DFT results

Crystal & Symmetry & Functional & Result \\
\hline
Ac4N2Te2Se & C2/m & r2SCAN+rVV10 & nearest neighbours (Ac–N) 2.32 Å; nearest neighbours (Ac–Se) 3.11 Å; nearest neighbours (Ac–Te) 3.47 Å \\
AgCa$_5$ & C2/m & r2SCAN & mean Bader basin volume (Ca) 27.1 Å³; mean Bader basin volume (Ag) 59.9 Å³ \\
MgSc$_2$Si$_2$ & P4/mbm & r2SCAN & quadrupole coupling size (Mg) 0.236 MHz; highest NQR line (Mg) 0.071 MHz; field gradient Vzz (Si) -2.14 ×10²¹ V/m²; field gradient's asymmetry (Si) 0.97 \\
IrSb$_2$ & Pnnm & r2SCAN & interband ε2 (0.5 eV) 9.7; interband ε2 (0.75 eV) 6.4; interband ε2 (1 eV) 8.9; interband ε2 (1.25 eV) 8.9; interband ε2 (1.5 eV) 9.1; interband ε2 (2 eV) 11 \\
LiSiTe$_2$ & P-1 & r2SCAN+rVV10 & calculated least direct gap with spin-orbit coupling 1.24 eV \\
NiP$_2$S$_6$ & C2 & r2SCAN+rVV10 & elastic constant (C11) 105 GPa; elastic constant (C12) 26.8 GPa; elastic constant (C13) 4.5 GPa; elastic constant (C22) 105 GPa; elastic constant (C23) 5.0 GPa; elastic constant (C33) 35.1 GPa \\
Sn$_2$In$_3$AgCa$_3$ & P-62m & r2SCAN & mean Bader charge (Ca) 1.37 e; mean Bader charge (Ag) -0.86 e; mean Bader charge (In) -0.20 e; mean Bader charge (Sn) -1.32 e \\
GdIrSi3 & I4mm & r2SCAN & log moment slope with log volume 0.00; hydrostatic bulk modulus 136 GPa \\
Ga$_3$Zn$_4$PdY$_2$ & P-4m2 & r2SCAN & colour CIELAB (L*) 76; colour CIELAB (a*) 3; colour CIELAB (b*) 3; colour CIELAB (C*) 4 \\
LiMnPO$_4$·H$_2$O & Pna2$_1$ & r2SCAN+U & nearest neighbours (H–O) 0.97 Å; nearest neighbours (P–O) 1.54 Å; nearest neighbours (Li–O) 1.92 Å; nearest neighbours (Mn–O) 2.02 Å \\
MoTi$_2$Mg & P4/mmm & r2SCAN & bulk modulus 98 GPa \\
Ga$_2$Au$_2$ZrLa & P-6m2 & r2SCAN & field gradient Vzz (La) -8.26 ×10²¹ V/m²; field gradient's asymmetry (La) 0.00; quadrupole coupling size (La) 41.2 MHz; highest NQR line (La) 8.82 MHz; field gradient Vzz (Zr) 0.03 ×10²¹ V/m²; field gradient Vzz (Ga) 6.61 ×10²¹ V/m² \\
orthoferrite FeYbO$_3$ & Pnma & r2SCAN+U & electron density of states mass 35 m_e; effective density of conduction states at 300 K 5.2e+21 per cm³; distance to the next conduction band of its spin 0.00 eV; hole mass 4.3 m_e; hole density of states mass 6.9 m_e; effective density of valence states at 300 K 4.5e+20 per cm³ \\
Sr$_2$CmSbO$_6$ & P2$_1$/c & r2SCAN & nearest neighbours (Sb–O) 2.00 Å; nearest neighbours (Cm–O) 2.31 Å; nearest neighbours (Sr–O) 2.52 Å \\
AgCoSe$_2$O$_6$ & Pna2$_1$ & r2SCAN+U & mean Bader charge (Ag) 0.73 e; mean Bader charge (Co) 1.58 e; mean Bader charge (Se) 2.05 e; mean Bader charge (O) -1.07 e \\
Zr2Ta3Ga4 & P21/c & r2SCAN & formation energy -0.53 eV per atom \\